{"compound": "Hf7Pd35Te12", "space_group": "Cmmm", "method": "r2SCAN", "E_form [eV/atom]": -0.65}
{"compound": "Ba24BeHf5O36", "space_group": "P-1", "method": "r2SCAN0", "E_form [eV/atom]": -3.00}
{"compound": "Cd5Al6O14", "space_group": "Cmc21", "method": "r2SCAN", "shear elastic modulus [GPa]": 40, "elastic modulus (E) [GPa]": 108}
{"compound": "Ba3Fe2TiO9", "space_group": "P63mc", "method": "HSE06", "maximum magnetic moment on an individual atom [μB]": 4.01, "saturation magnetization [T]": 0.00, "energy of the lowest non-ferromagnetic order relative to the ferromagnetic state [meV per magnetic atom]": -2}
{"compound": "titanium(IV) oxide (TiO2)", "space_group": "Fd-3m", "experimental value": "TiO2 (anatase, I41/amd): smallest direct gap 3.5 eV; TiO2 (phase not stated): density 4.26 g/cm³", "method": "HSE06", "theoretical smallest direct gap [eV]": 5.00, "ρ [g/cm3]": 1.85, "decomposition energy ΔE_d (compound minus competing phases) [meV atom⁻¹]": 62}
{"compound": "Hf8Cd2Al2N5", "space_group": "R3m", "method": "r2SCAN", "shear elastic modulus [GPa]": 107, "elastic modulus (E) [GPa]": 263}
{"compound": "dimagnesium diborate (Mg2B2O5)", "space_group": "P-1", "method": "derived from a search for surface states (r2SCAN)", "surface-to-bulk band gap ratio (semilocal DFT) [%]": 83}
{"compound": "Bi2MgO4", "space_group": "P42/mbc", "system": "(110) facet", "method": "r2SCAN", "surface energy γ [J/m2]": 0.40}
{"compound": "LiBa8Mg2MnMo4O24", "space_group": "I4/mmm", "method": "r2SCAN+U", "remark": "the magnetic order is undecided", "maximum magnetic moment on an individual atom [μB]": 3.33, "saturation magnetization [T]": 0.09, "energy of the lowest non-ferromagnetic order relative to the ferromagnetic state [meV per magnetic atom]": 0.0}
{"compound": "Y2Ni2O7", "space_group": "Fd-3m", "method": "r2SCAN+U", "volume per atom [Å3/atom]": 10.7}
{"compound": "Ni2Rh2As5", "space_group": "P-6m2", "system": "(10-12) facet, no spin", "method": "r2SCAN", "surface energy γ [J/m2]": 0.90}
{"compound": "Y2Ru3Si3", "space_group": "Pmmn", "method": "r2SCAN", "theoretical E_gap [eV]": 0.00}
{"compound": "Mn4SnSe8", "space_group": "F-43m", "method": "r2SCAN", "volume per atom [Å3/atom]": 23.6}
{"compound": "NiCoO2", "space_group": "R-3m", "method": "r2SCAN", "theoretical E_gap [eV]": 0.82}
{"compound": "Be12Hf13Te12", "space_group": "Pmmn", "method": "HSE06", "theoretical E_gap [eV]": 0.00}
{"compound": "CaGd3Tb4N8", "space_group": "Cmmm", "method": "r2SCAN", "shear elastic modulus [GPa]": 104, "elastic modulus (E) [GPa]": 254}